First-principles data

Task: estimate the r2SCAN meta-GGA result for Lu₅CdSc₅SiO₁₈ (100) (space group Pc, monoclinic).
Answer: surface energy 1.07 J/m²

Task: estimate the r2SCAN meta-GGA result for NaSbO₂ (space group C2/c, monoclinic).
Answer: calculated band gap 1.74 eV

Task: estimate the r2SCAN meta-GGA result for Fe₂Co₄PdPt₈Al (114) (space group P4/mmm, tetragonal) (remark: on (114), O next to Fe, H to Co and Pt).
Answer: energy of H2O's fragments side by side in r2SCAN -1.18 eV

Task: estimate the r2SCAN meta-GGA result for La₄Mg₇Ge₆ (001) (space group C2/m, monoclinic).
Answer: surface energy 0.92 J/m²

Q: What does r2SCAN meta-GGA give for Ba₂MgPt₂Zn (space group P-4m2, tetragonal)?
A: The bulk modulus is 37 GPa.

Task: estimate the HSE06 hybrid DFT result for Bi16Ge2Si10O49 (space group P1).
Answer: calculated band gap 2.50 eV

Task: estimate the r2SCAN meta-GGA result for TiIrVO₆ (space group P-42₁m, tetragonal) (remark: without spin-orbit coupling).
Answer: calculated band gap 0.09 eV

Task: estimate the r2SCAN meta-GGA result for ScCu₄Zn (space group F-43m, cubic).
Answer: bulk modulus 131 GPa

Q: What does r2SCAN+rVV10 give for Sr₃AlN₃ (111) (space group C2/m, monoclinic)?
A: The surface energy is 1.02 J/m².

Q: What does HSE06 hybrid DFT give for BaVO₂(PO₄) (space group P2₁/c, monoclinic)?
A: The calculated band gap is 4.10 eV.

Q: What does band alignment in G0W0 (on r2SCAN's bands) give for Li₄Zn₂GaSbS₈ (100) (space group C2, monoclinic)?
A: The ionisation energy by G0W0 at the most stable face is 7.85 eV and the electron affinity by G0W0 is 4.78 eV.

Experimentally, Li2CdGeSe4 (orthorhombic) has a density of 4.357 g/cm³ (calculated from X-ray cell).
Q: What does r2SCAN+rVV10 give for Li₂CdGeSe₄ (space group I-42m, tetragonal)?
A: The density is 4.44 g/cm³, the energy above competing phases is -16 meV/atom and the cohesive energy is 3.30 eV/atom.

Task: estimate the r2SCAN meta-GGA result for Ni₃Nb₇O₂₀ (space group Cm, monoclinic) (remark: the magnetic order is undecided).
Answer: largest atomic moment 1.63 μB, magnetisation 0.00 T, size of the spin polarisation at Fermi level 0.00 % and lead of parallel spins over the best other order -2.4 meV per magnetic atom

Task: estimate the r2SCAN meta-GGA result for Mg6Hg2Ti4O7 (space group P-3m1).
Answer: energy of formation -2.17 eV per atom

Q: What does r2SCAN meta-GGA give for Ca₄Ir₇As₆ (110) (space group Im-3m, cubic)?
A: The surface energy is 1.17 J/m².

Q: What does r2SCAN meta-GGA give for YTh₃C₄ (01-15) (space group R-3m, rhombohedral)?
A: The work function is 2.73 eV.

Q: What does r2SCAN meta-GGA give for Sr₂LaVO₃N₂ (space group P2₁/c, monoclinic)?
A: The bulk modulus is 87 GPa.

Q: What does HSEsol give for Ag₁₆Al₈ReB₇Se₃₂ (space group P-4, tetragonal)?
A: The volume is 21.6 Å³ per atom.

Q: What does G0W0 with spin-orbit coupling give for MgZnS2 (space group I-42d)?
A: The calculated band gap is 4.56 eV.

Task: estimate the r2SCAN+U result for BaMgO2 (space group P3121).
Answer: energy of formation -2.88 eV per atom

Task: estimate the r2SCAN meta-GGA result for CaY₅Be₄P₈ON₂₁ (space group Cm, monoclinic).
Answer: net moment 0.00 μB per atom

Q: What does HSE06 with spin-orbit coupling give for RbKCu₂Te₂ (space group P-3m1, trigonal)?
A: The excess of the least direct gap over the band gap by HSE06 with spin-orbit coupling is 0.00 eV and the narrowing of HSE06's band gap by spin-orbit coupling is 0.18 eV.

Task: estimate the r2SCAN meta-GGA result for a neutral Ga vacancy in ZnIn2Ga4SnN8 (space group P-4) (Ga-rich).
Answer: defect formation energy 5.60 eV

Q: What does HSE06 hybrid DFT give for BaBi₆O₄(PO₄)₄ (space group P-1, triclinic)?
A: The calculated least direct gap is 4.88 eV, the density is 6.88 g/cm³ and the energy above competing phases is -16 meV/atom.